When neutral Cu at an interstitial site in InS2Tl-II in R-3m (simulation box of 28 atoms) is calculated with GGA-PBEsol, the largest shift of a host atom is 0.700 Å. When a neutral Y interstitial in half-Heusler BiNiY (simulation box of 24 atoms) is calculated with GGA-PBEsol, the largest shift of a host atom is 0.233 Å. We ran r²SCAN on a neutral Th interstitial in O6ThTi2 in C2/c (simulation box of 36 atoms) and found that its largest shift of a host atom is 0.507 Å. We ran GGA-PBE on neutral Li at an interstitial site in Ge2Si3 in Cm (simulation box of 30 atoms) and found that its largest shift of a host atom is 0.104 Å. We ran r²SCAN on neutral H at an interstitial site in Ge5SiSn6 in P1 (simulation box of 24 atoms) and found that its largest shift of a host atom is 0.562 Å. We ran GGA-PBEsol on neutral Cu at an interstitial site in CSi5 in I-4m2 (simulation box of 30 atoms) and found that its largest shift of a host atom is 1.766 Å. We ran GGA-PBEsol on a neutral Ge interstitial in GeInO7ScSi in P1 (simulation box of 33 atoms) and found that its largest shift of a host atom is 1.397 Å. When a neutral H interstitial in Ba2ScTaO6 in Pmm2 (30-atom cell) is calculated with GGA-PBE, the largest shift of a host atom is 0.284 Å. When neutral C at an interstitial site in Al9Nb2Ti in C2/m (simulation box of 36 atoms) is calculated with GGA-PBEsol, the largest shift of a host atom is 0.099 Å. We ran GGA-PBEsol on a neutral Rb interstitial in CsRb3H4 in Pm-3m (32-atom cell) and found that its largest shift of a host atom is 0.706 Å. We ran GGA-PBE on a neutral Si interstitial in Si4Ge3Sn in Pm (under +0.75% of biaxial strain in the (100) plane (on the ordered crystal's own axes), 32-atom cell) and found that its largest shift of a host atom is 0.069 Å. When a neutral H interstitial in SiGe7 in P-43m (64-atom cell) is calculated with GGA-PBE, the largest shift of a host atom is 0.482 Å. We ran GGA-PBEsol on neutral B at an interstitial site in C54 Si2Ti (simulation box of 36 atoms) and found that its largest shift of a host atom is 0.333 Å. When a neutral Ag interstitial in AgCl in Immm (+3% biaxial strain in the (110) plane, 32-atom supercell) is calculated with GGA-PBE, the largest shift of a host atom is 0.579 Å. We ran GGA-PBEsol on neutral H at an interstitial site in alpha-cristobalite O2Si in P43212 (simulation box of 24 atoms) and found that its largest shift of a host atom is 0.034 Å. When neutral C at an interstitial site in face-centered cubic Pd (simulation box of 27 atoms) is calculated with GGA-PBEsol, the largest shift of a host atom is 0.053 Å. When neutral H at an interstitial site in GaInN4Y2 in P-42m (simulation box of 32 atoms) is calculated with GGA-PBE, the largest shift of a host atom is 0.233 Å. When neutral C at an interstitial site in hexagonal FeGe (simulation box of 36 atoms) is calculated with GGA-PBE, the largest shift of a host atom is 1.092 Å. We ran GGA-PBEsol on a neutral vacant S site in HfO3SZr in Pmm2 (simulation box of 24 atoms) and found that its largest shift of a host atom is 0.272 Å. We ran GGA-PBEsol on a neutral N interstitial in AlGaN2 in C222 (in-plane biaxial strain of -1.5%, (110) orientation (pseudocubic {100}), 32-atom simulation cell) and found that its largest shift of a host atom is 0.658 Å. We ran GGA-PBEsol on a neutral N interstitial in WMo in Cmme (under -1.6% of biaxial strain in the (001) plane ({110} on the underlying cubic axes), 36-atom cell) and found that its largest shift of a host atom is 0.364 Å. When neutral H at an interstitial site in Ge5Sn in P3m1 (simulation box of 24 atoms) is calculated with GGA-PBE, the largest shift of a host atom is 0.550 Å. We ran rVV10 on neutral H at an interstitial site in MoNbTe4 in P-6m2 (simulation box of 24 atoms) and found that its largest shift of a host atom is 0.130 Å. We ran PBE+D3(BJ) on neutral O at an interstitial site in CdCl2-type Br2Cd (simulation box of 36 atoms) and found that its largest shift of a host atom is 0.787 Å. When a neutral Zr interstitial in HfO8Zr3 in I-42m (simulation box of 24 atoms) is calculated with GGA-PBE, the largest shift of a host atom is 0.238 Å. When a neutral As interstitial in lautite (AsCuS) (simulation box of 24 atoms) is calculated with GGA-PBEsol, the largest shift of a host atom is 1.606 Å. When neutral F at an interstitial site in Mg2O4Si in Fd-3m (simulation box of 28 atoms) is calculated with GGA-PBEsol, the largest shift of a host atom is 1.075 Å. We ran GGA-PBEsol on a neutral In interstitial in YInN2 in P4/mmm (32-atom cell) and found that its largest shift of a host atom is 0.753 Å. When a neutral Al interstitial in Al2CuMg in Cmcm (simulation box of 32 atoms) is calculated with r²SCAN, the largest shift of a host atom is 2.635 Å. We ran r²SCAN on a neutral He interstitial in CuInSe2 in P-4m2 (32-atom cell) and found that its largest shift of a host atom is 0.083 Å. We ran PBE+D3(BJ) on a neutral Ge interstitial in GeSSe3Sn in P3m1 (simulation box of 24 atoms) and found that its largest shift of a host atom is 0.305 Å. We ran GGA-PBEsol on a neutral vacant Y site (16-fold site) in FSi2Y3 in P-4m2 (simulation box of 24 atoms) and found that its largest shift of a host atom is 0.720 Å.